DFT results

Calculations on Sn on Hf's site next to interstitial N in monoclinic HfO2 in P21/c (charge +2, spin 1/2, about C1 symmetry, nucleus: N with 2 O at 1.34 to 1.37 Å and 4 Hf at 2.38 to 2.94 Å, part of the defect and with the most spin) with hybrid DFT (HSE06) yield a net p spin on the atom (in its PAW sphere) of 0.497 electrons. Calculations on a regular O atom near the interface of nitrided SiO2 on the polar faces of 4H-SiC (1.5 Å into the amorphous SiO2 from interface 2, the C face, (000-1), of 4H-SiC against nitrided SiO2, total charge +1, reaction: H in a bond of the channel → H on the interface's O) with r²SCAN + harmonic transition-state theory (remark: one path at one site in one model; only H's modes are counted; no tunnelling; not checked against measurements) yield a kinetic isotope effect on the forward rate, hydrogen over deuterium (at 125 °C) of 3.2, a kinetic isotope effect on the forward rate, hydrogen over deuterium (at 400 °C) of 2.1, a kinetic isotope effect on the reverse rate, hydrogen over deuterium (at 125 °C) of 3.7 and a kinetic isotope effect on the reverse rate, hydrogen over deuterium (at 400 °C) of 2.3. With DFT (r2SCAN), we obtain for a Ga atom (bonded to 4 O at 1.82 to 1.90 Å) (the lower in coupling of 2 such) in amorphous In-Ga-Zn oxide (In:Ga:Zn = 2:1:3) (defect-free, quenched sample 7) (remark: such values missed their lab check; a learned potential made the glass) a quadrupole coupling C_Q of ⁷¹Ga of -14.4 MHz and a field-gradient asymmetry η of 0.22. With PBEsol on r²SCAN+rVV10 geometries, we obtain for a metal-ferroelectric-metal stack of (111)-oriented Pca2_1 Hf0.5Zr0.5O2 and Pt(111) electrodes at zero bias (6 cation planes thick, ordered alloy, fcc Pt strained to fit the film, abrupt single-domain model, polarization counted from cubic fluorite, with 1/2 O added for each outermost cation at its top interface, polarized toward the top interface) (remark: not checked against measurements; an electrode reconstructed; the film became distorted at an interface; an electrode reconstructed in the reference capacitor; includes any change in the interface's reconstruction) an energy change from the stoichiometric interface (relative to O2 at 0 K, uncorrected) of -1.55 eV per O added.